| compound | system | theory | remark | result |
|---|---|---|---|---|
| reaction Co(Me-amd)2* → Co(CH3NC(CH3)NCH2)(Me-amd)* + H* on Co/Si-terminated CoSi(100) precovered with 10.2 H per nm² | 1.56 nm² cell, Me-amd: N,N'-dimethylacetamidinate | harmonic transition-state theory on RPBE//rev-vdW-DF2 | the barrier may be far too high, as the path may not begin at the reactant's lowest pose; any barrier to entering the layer is left out; may be too fast, as any rise to the separated fragments isn't counted | log10(sr) at 300 °C, with sr the reactive sticking coefficient without blocking by the layer -25.6 |
| Al2O3(0001) (α phase, hydroxylated, terminal OH: 5.1 nm⁻², bridging OH: 5.1 nm⁻²) | surface Al atom (bonded to 4 O, and to O of the adsorbate; 1.5 Å below the adsorbate-free surface's top heavy atom) beside intact adsorbed acetylacetone (enol), coverage 0.73 per nm² | PBEsol ΔSCF on r2SCAN+rVV10 geometries | its calibration, in a metal, may not carry over; a bond of the surface opens | Al 2p3/2 BE (vs. E_vac of the adsorbate-free surface, one-point calibration to experiment) 79.95 eV |